Computed values

Compound, Symmetry, System, Method, Remark, Result
Sn₃ZnAu₄Ba₂, "P-4m2, tetragonal", -, r2SCAN, -, volumetric mass density 9.70 g/cc
In₄Pt₂Pd, "R-3m, rhombohedral", -, r2SCAN, -, wavelength of the dip in reflectivity 440 nm; reflectance at the dip minimum 51 %
Ta5Ga2C3, R-3m, -, r2SCAN, -, interband contribution to ε2 at 3 eV 17; interband contribution to ε2 at 5 eV 10
AuSb₃, "R-3m, rhombohedral", -, r²SCAN+rVV10, -, σ_abs/V for a small spherical nanoparticle in water at λ = 400–700 nm 4.5 μm²/μm³; σ_abs/V for a small spherical nanoparticle in water at λ = 700–1350 nm 1.3 μm²/μm³
La2Cu3Zn6, P-62m, -, r2SCAN, -, dNN(Cu–Zn) 2.50 Å; dNN(La–Cu) 3.12 Å
ZrCu₂Rb₂Te₄, "C222, orthorhombic", -, HSE06, -, calculated band gap Eg 1.8 eV
NiFe₃P₈, "P2/m, monoclinic", -, r2SCAN, -, calculated band gap Eg 0.0 eV
Ta₄GeSi, "P4/mcc, tetragonal", -, r2SCAN, -, compression modulus 221 GPa
In₄CuIr, "I4/mcm, tetragonal", -, r2SCAN, -, electron occupation of the 5p subshell per indium atom 2.0; In 5p-band center vs. EF (occupied states) -3.71 eV
Zn₄CsP₃, "P4/mmm, tetragonal", -, r2SCAN, -, m* of holes parallel to the (001) plane 0.46 m₀; hole effective mass along the c axis 3.5 m₀
WMg₂CuO₆, "P2₁/c, monoclinic", -, r2SCAN, -, net magnetic moment μ 0.0 μB per atom
Dy2MoO6, C2/c, -, r2SCAN, -, shear modulus G 59.0 GPa; elastic modulus (E) 154 GPa; Poisson's ratio 0.30; volumetric mass density 7.53 g/cc; inverse volume compressibility 129 GPa; universal elastic anisotropy (AU) 0.51
TiZrBa₂N₄, "P4mm, tetragonal", -, r²SCAN+SOC, -, VB spin splitting 0.00 meV; conduction-band spin splitting 0.00 meV
Rh5Pt4, I4/mmm, -, r2SCAN, -, lightness (L*) 91; redness (a*) -1; CIE 1976 b* coordinate 3; chroma in the CIE L*a*b* colour space 3
RhRu₂, "Cm, monoclinic", -, r2SCAN, -, lightness (L*) 88; redness (a*) -1; CIE 1976 b* coordinate -1; chroma in the CIE L*a*b* colour space 1
Fe₂ZrGeC, "Cmcm, orthorhombic", -, r2SCAN, -, electron occupation of the 4d subshell per zirconium atom 2.9; Zr 4d-band center vs. EF (occupied states) -3.09 eV; electron occupation of the 3d subshell per iron atom 6.8; Fe 3d-band center vs. EF (occupied states) -2.82 eV; electron occupation of the 4s subshell per germanium atom 1.4; Ge 4s-band center vs. EF (occupied states) -9.91 eV
Ag₂Rb₂GeSe₄, "Fddd, orthorhombic", -, r²SCAN+rVV10, -, energy above the convex hull 0.0 meV atom⁻¹; E_coh 3.28 eV atom⁻¹; volumetric mass density 4.99 g/cc
C₁₄H₁₄Cu₂I₂N₄, "P-1, triclinic", -, r²SCAN+SOC, -, VB spin splitting 0.00 meV; VB spin-splitting coefficient α 0.00 eV Å; conduction-band spin splitting 0.00 meV; linear spin-splitting coefficient of the conduction band 0.00 eV Å
Ni2MnO2(BO3), Pbam, -, r²SCAN+U shifted to the HSE06 gap, -, calculated excess of the optical onset over the energy gap 0.03 eV; direct-transition absorption onset at α = 10 × 10⁴ cm⁻¹ 4.00 eV; direct-transition absorption coefficient α(589 nm) 0.00 per μm; η_max of an ideal 0.5 μm thick solar cell (direct transitions only) 7.4 %
orthorhombic MnGdO₃, -, -, r²SCAN+U, -, energy above the convex hull 0.0 meV atom⁻¹; volumetric mass density 7.41 g/cc
PtNi₃Y₄, "Pm, monoclinic", -, r2SCAN, -, interband contribution to ε2 at 0.5 eV 43; interband contribution to ε2 at 0.75 eV 49; interband contribution to ε2 at 1 eV 35; interband contribution to ε2 at 1.25 eV 32; interband contribution to ε2 at 1.5 eV 27; interband contribution to ε2 at 2 eV 20
Al₅Pt₃Si, "C2/c, monoclinic", -, r2SCAN, -, intensity reflection coefficient at 450 nm 34 %; intensity reflection coefficient at 550 nm 80 %; intensity reflection coefficient at 633 nm 86 %; intensity reflection coefficient at 650 nm 86 %
ZrLi₂Rb₂Te₄, "C222, orthorhombic", -, r²SCAN+rVV10, -, first-order pressure coefficient of the electronic gap -115 meV/GPa; calculated dE_g/d ln V 1.84 eV; calculated logarithmic volume derivative of the minimum direct bandgap 1.84 eV; inverse volume compressibility 16.0 GPa
C₁₁H₉F₂N₃O₂, "P2₁, monoclinic", -, r²SCAN+rVV10, -, hole eff. mass (b direction) 5.0 m₀
AlZn₃Au₄Ca₂, "P-4m2, tetragonal", -, r2SCAN, -, calcium electric field gradient (Vzz) 0.91 ×10²¹ V/m²; EFG asymmetry (Ca) 0.10; absolute value of the nuclear quadrupole coupling constant of calcium 0.901 MHz; highest Ca NQR frequency 0.193 MHz; aluminum electric field gradient (Vzz) -0.63 ×10²¹ V/m²; EFG asymmetry (Al) 0.00
Cr₄CuO₁₂, "C2, monoclinic", -, r²SCAN+U, -, electron occupation of the 3d subshell per copper atom 9.2; Cu 3d-band center vs. EF (occupied states) -3.71 eV; electron occupation of the 3d subshell per chromium atom 3.9; Cr 3d-band center vs. EF (occupied states) -5.06 eV; electron occupation of the 2p subshell per oxygen atom 4.6; O 2p-band center vs. EF (occupied states) -3.98 eV
PdNiCo₂N, "P4/mmm, tetragonal", -, r2SCAN, -, "plasma frequency 2.86 eV; vF,rms 2.23 ×10⁵ m/s; interconnect figure of merit ρλ 16.5 ×10⁻¹⁶ Ω m²; smallest principal plasma frequency 2.85 eV; maximum plasma frequency 2.86 eV; resistivity–mean free path product along the best axis 16.1 ×10⁻¹⁶ Ω m²"
IrAt₃, "C2/m, monoclinic", recoil-free γ-ray resonance absorption by iridium-193, r²SCAN+rVV10, -, Ir Mössbauer shift δ (w.r.t. Ir metal) -1.48 mm/s
Ni₂Fe₃SnP₆O₂₄, "R3, rhombohedral", -, r²SCAN+U, "metallic, and in good metals electrons carry most of the heat", B/G ratio 2.44; longitudinal speed of sound 7.37 km/s; sound velocity vT (shear mode) 3.80 km/s; average speed of sound 4.25 km/s; θD 551 K; glass limit of κ_lat 1.6 W/mK
Cu(IO₃)₂·2H₂O, "P2₁/c, monoclinic", -, r²SCAN+rVV10, -, copper electric field gradient (Vzz) -17.3 ×10²¹ V/m²; EFG asymmetry (Cu) 0.10; absolute value of the nuclear quadrupole coupling constant of copper 92.2 MHz; highest Cu NQR frequency 46.2 MHz; iodine electric field gradient (Vzz) -55.0 ×10²¹ V/m²; EFG asymmetry (I) 0.14
InSBr, "P3m1, trigonal", -, r²SCAN+rVV10, -, mean energy of the filled bromine 4p states measured from the valence band edge -1.95 eV
KHC₂O₄, "P2₁/c, monoclinic", -, HSE06, -, calculated band gap Eg 4.7 eV